| formula | system | theory | remark | result |
|---|---|---|---|---|
| α-cristobalite SiO2(101) with 4.9 Si-H per nm² | reaction Si-H* + BuSH → Si-SBu* + H2 (BuSH = butanethiol), 1.63 nm² cell, gas at 10 Pa | transition-state theory on rev-vdW-DF2//r2SCAN+rVV10 | this method missed its lab check on sticking probabilities | Arrhenius activation energy of the reaction from the adsorbed state (250 °C) 1.83 eV; log10 of the rate constant of the reaction from the adsorbed state in s⁻¹ (250 °C) -6.0; log10 of the reverse rate constant in s⁻¹ (250 °C) -13.6; log10 of the reaction probability per collision (250 °C) -20.0 |
| low-density amorphous InGaZnO4 (5.53 g/cm³) | O atom (bonded to 2 In, 1 Ga and 1 Zn; 3.04 Å from the defect) at an O vacancy holding one H (charge +1; as H on metal; the missing O was bonded to 1 Ga and 2 Zn; nearest metals Ga at 1.7 Å, Zn at 2.0 Å, Ga at 3.0 Å, Zn at 3.1 Å and Ga at 3.7 Å) | HSE06 on r2SCAN geometries | such values missed their lab check; a learned potential made the glass; the sign means little, as η is near 1 | quadrupole coupling C_Q of ¹⁷O -3.98 MHz |